According to DFT (r2SCAN), YIn2Pb (space group #123) has a bulk modulus of 58 GPa.
At the DFT (r2SCAN) level, FeIrO4 (space group #109) shows a bulk modulus of 223 GPa.
At the r2SCAN+U level, La2Ni2O5 (space group #15) shows a bulk modulus of 136 GPa.
At the r2SCAN+U level, alpha-NaCoO2 (non-spin-polarized) shows a bulk modulus of 159 GPa.
At the DFT (r2SCAN) level, Rb2Au5In3 (space group #12) shows a bulk modulus of 50 GPa.
According to DFT (r2SCAN), Mn2Rh (space group #63) has a bulk modulus of 135 GPa.
At the DFT (PBEsol) level, Ti3Ir3Al2 (space group P4/mmm) shows a bulk modulus of 197 GPa.
At the DFT (r2SCAN) level, LuBi2O4Br (space group #123) shows a bulk modulus of 77 GPa.
At the r2SCAN+rVV10 level, Cd5TeSe4 (space group P3m1) shows a bulk modulus of 51 GPa.
At the DFT (r2SCAN) level, BiScO4 (space group #65) shows a bulk modulus of 166 GPa.
According to DFT (r2SCAN), BaSrCa2Si2O8 (space group #147) has a bulk modulus of 70 GPa.
At the DFT (r2SCAN) level, Sr2GeS4 (space group #11) shows a bulk modulus of 36 GPa.